Formula  System  Functional  Remark  Result
C2H2 adsorbed on Si-terminated ZrSi2(021) (c < a < b)  -  rev-vdW-DF2  this method missed its lab check on binding energies  adsorption Gibbs free energy ΔG_ads(T, p) at T = 200 °C and p = 10 Pa, harmonic approximation -1.25 eV; adsorption Gibbs free energy ΔG_ads(T, p) at T = 300 °C and p = 10 Pa, harmonic approximation -0.99 eV; adsorption Gibbs free energy ΔG_ads(T, p) at T = 400 °C and p = 10 Pa, harmonic approximation -0.73 eV
polar Pca2₁ ZrO2 with cation-site fractions of 6.25% Sr and 6.25% W  σ = 0, single SQS configuration, Zr28Sr2W2O64  LDA  not checked against measurements  a-axis length 5.222 Å; lattice parameter b 5.044 Å; lattice constant c 5.061 Å
a single Ge adatom on Rh(110)  -  transition-state theory on PBEsol  the same calculation in r2SCAN+rVV10 missed its lab check on barriers  surface-diffusion hop rate per path, lowest-barrier direction, 25 °C 1.4e+06 s⁻¹; surface-diffusion hop rate per path, lowest-barrier direction, 100 °C 2.4e+07 s⁻¹; surface-diffusion hop rate per path, lowest-barrier direction, 250 °C 6e+08 s⁻¹; surface-diffusion hop rate per path, lowest-barrier direction, 400 °C 3.6e+09 s⁻¹
reaction Ru(CH2CHCHCH2)(PhEt)* → Ru(CH2CHCCH2)(PhEt)* + H* on Ru(10-15) precovered with 5.9 CO per nm²  1.69 nm² cell, PhEt: ethylbenzene  harmonic transition-state theory on rev-vdW-DF2  this method missed its lab check on clean surfaces' barriers; an adsorbed state may be short-lived; may be too fast, as any rise to the separated fragments isn't counted  log10 k_f(200 °C) in s⁻¹ 6.7; log10 k_f(300 °C) in s⁻¹ 7.7; log10 k_f(400 °C) in s⁻¹ 8.5
Hf0.5Zr0.5O2/SiO2 on Si(001)  Si atom (bonded to 4 O at 1.60 to 1.70 Å; 2.3 Å from the defect's centre; 2.4 Å into the amorphous SiO2 from the Si/SiO2 interface at the channel's lower face) at interstitial H (charge +1; 2.8 Å into the amorphous SiO2 from the SiO2/Hf0.5Zr0.5O2 interface nearest the channel's lower face) in a stack  PBEsol ΔSCF on HSE06 geometries  atoms' shifts narrowly missed their lab check; one small model of the interface; the frozen core made Si's shifts 12% too large in test molecules  Si 2p chemical shift relative to the same atom in the absence of the defect 0.86 eV; initial-state part of the defect-induced Si 2p BE shift (same atom, with vs. without the defect) 0.81 eV; final-state (screening) contribution to the Si 2p binding energy shift relative to the same atom in the defect-free structure 0.05 eV
a single Ir adatom at a B step (with a triangular microfacet), with Ta in every second site of its edge, of Ir(111)  -  transition-state theory on r²SCAN+rVV10  this method missed its lab check on barriers; the added element's arrangement is assumed  hop frequency per pathway for crossing the descending step at 25 °C 65000 s⁻¹; hop frequency per pathway for crossing the descending step at 100 °C 2.1e+06 s⁻¹; hop frequency per pathway for crossing the descending step at 250 °C 1.1e+08 s⁻¹
the second transition state in the aqueous oxidation of the Si-Si bond of SiH(OSiH3)(SiH3)-SiH3 (a cluster model of silicon's native oxide) by H2SO5  3 further explicit waters, etchant at 1 mol/L, its parts already together, multistep oxidation; at this point: Si-O forms, Si-Si breaks, O-O breaks and H transfer  B3LYP-D4/C-PCM  -  Si–Si_LG distance (LG: leaving group) 2.408 Å; abs(ν_imag) 458 cm-1
bare CoSi2(111), ending in a Si-Co-Si trilayer  Cl atom (in Cl5W; bonded to W, and to Si of the surface; one of 2 alike) of reacted WCl6 (split into Cl5W (on Co and Si) and Cl (on Si)), coverage 0.91 per nm²  r²SCAN ΔSCF on r²SCAN+rVV10 geometries  not checked against measurements; other products may be lower  ΔBE(Cl 2p3/2) vs. Cl bonded to W in WCl6(g) (adsorbate-free surface work function Φ added) -1.47 eV; Cl 2p3/2 BE shift, initial-state part (adsorbate-free surface WF added, reference: Cl bonded to W in gas-phase WCl6) 0.61 eV; electronic relaxation part of the work-function-corrected chlorine 2p3/2 XPS shift vs. Cl attached to W in WCl6 vapour (Φ of the adsorbate-free surface added) -2.08 eV
reaction 1/2 [Cu(Me-amd)]2(g) + 1/8 O2(g) → Cu(s) + 3/4 HMe-amd(g) + 1/4 CH3NC(CH3)NCO(g)  HMe-amd: N,N'-dimethylacetamidine, Me-amd: N,N'-dimethylacetamidinate  CCSD(T) with measured sublimation enthalpies  -  enthalpy of reaction at 298 K -0.35 eV
Ti on Al's site with added H near the interface of amorphous Al2O3 on amorphous InGaZnO4  1.3 Å into the amorphous Al2O3 from interface 1  HSE06  one site in one model; the passivant doesn't stay bonded at the defect; its depth differs with its charge; not checked against measurements  E_bind (> 0 if bound) relative to interstitial H 5.2 Å into amorphous Al2O3, E_F at VBM (a-InGaZnO4) 0.12 eV; binding energy of H relative to interstitial H at 5.2 Å into the amorphous Al2O3, positive for bound, E_F at the a-InGaZnO4 midgap 0.12 eV; hydrogen binding energy with respect to interstitial H 5.2 Å into amorphous Al2O3 (positive = bound), Fermi level at the conduction-band minimum of amorphous InGaZnO4 0.12 eV
clean Mo(110)  loss peak (mostly the umbrella of CH3 bonded to C; the higher in wavenumber of 2 such) in the infrared difference spectrum (after less before, reacting groups only, field normal to the surface, 20 cm-1 line width) of the step Et* → CH2=CH2* + H* (earlier: Et is adsorbed alone), computational cell 1.1 nm² in area  r²SCAN+rVV10  not checked against measurements; the product may have lower forms  infrared (IR) absorption intensity lost per simulation cell, as for one line of the same height 3.7 km/mol
OH-terminated amorphous Ta2O5 (4.7 OH nm⁻²)  surface O atom (bonded to 2 Ta; 1.9 Å below the adsorbate-free surface's top heavy atom) beside the adsorbed product of the step O-Ti(NMe2)3* + H2O → O-Ti(NMe2)2(OH)* + HNMe2 (earlier: Ti(NMe2)4 binds at O-H and loses NMe2 as HNMe2), coverage 0.79 × 10¹⁴ cm⁻²  HSE06 ΔSCF on r²SCAN+rVV10 geometries  its lab check passed, but had no case like this; one small patch, and a learned potential made the glass; the surface is metastable, as it has a lower form; the product may have lower forms  O 1s core ionization energy (relative to the vacuum level of the surface with no adsorbate, calibrated using one experimental peak) 534.99 eV; O 1s CLS relative to the substrate component -0.33 eV